Calculated properties

At the PBE level, Ti4Ni3P8 (space group P-4m2, tetragonal) (-1.6% (001) biaxial strain) shows a density of states within about 0.4 eV of the Fermi level of 0.460 states/eV per atom, an energy relative to the unstrained cell of 6.226 meV/atom and a mean in-plane stress, positive in tension of -4.107 GPa.

At the PBEsol level, RuCoAl2 (space group P4/mmm) (+2% uniaxial strain along [110]) shows a volume of 12.5 Å³ per atom.

According to PBE, Li2Mg4CoAu (space group R-3m) (-2.4% uniaxial strain along [0001]) has a density of states within about 0.2 eV of the Fermi level of 0.529 states/eV per atom.

According to PBE, FeCo9 (space group P-6m2, hexagonal) has a computed band gap of 0.00 eV.

Experiment gives TlBr (Pm-3m) a zone-centre TO phonon of 43 cm⁻¹ (table mostly at 300 K). At the r2SCAN level, rock-salt TlBr (space group Fm-3m) (remark: without LO-TO splitting) shows a highest zone-center phonon of 57 cm⁻¹.

According to LDA, MgGeO2 (space group P3m1, trigonal) has an electron effective mass of 1.27 electron masses.

According to PBEsol, pyrochlore Cd2Sb2O7 (+3% [001] uniaxial strain, lateral dimensions fixed) (remark: doubtful: the differences between the cells may be largely numerical noise or rounding) has a hole mass (harmonic mean over directions) of 2.650 m_e.

At the PBE0 level, TiSiC2 (space group R3m, rhombohedral) shows a computed smallest direct gap of 2.906 eV.

According to PBE, ordered AlP0.8Sb0.1As0.1 (space group Pm, monoclinic) (in the unit cell of Ga10P8SbAs) has a hole mass (harmonic mean over directions) of 0.317 m_e.

According to PBE, Hf2NbO6 (space group P-3m1) (-3.6% uniaxial strain along [0001], other dimensions held) has a mean distance to the nearest neighbour of 2.140 Å, a shortest distance from Hf to its first shell of neighbours of 2.146 Å and a longest distance from Hf to its first shell of neighbours of 2.174 Å.

According to PBEsol, Zr3TiSiAl3 (space group Pm, monoclinic) (remark: doubtful: it includes the strain energy of another functional's geometry) has a formation energy of -0.48 eV per atom.

At the CHGNet 0.3.0 (machine-learned potential) level, perovskite BaSnO3 (uniaxial [111] strain of -0.5%) shows a lowest optical phonon at the zone centre (negative if imaginary) of 73.92 cm⁻¹.

According to rSCAN, a freestanding sheet of As2Se3 has an ionization energy of 5.45 eV.

According to PBE, Na2Mg2CS (space group P4mm) has a computed smallest direct gap of 0.904 eV.

At the TASK level, cubic PbZrO3 shows a computed band gap of 3.77 eV.

At the LDA level, CSi5 (space group P3m1, trigonal) shows a formation energy of 0.28 eV per atom.